{"formula": "Ag₂HfTeO₆", "sg": "No. 146", "xc": "r2SCAN", "pressure coefficient dω/dp of the highest optical phonon [cm-1/GPa]": 3.0, "Gruneisen parameter of the highest phonon mode": 0.38, "lowest mode Grüneisen parameter γi, excluding modes below 50 cm-1": 0.18, "K0 [GPa]": 87}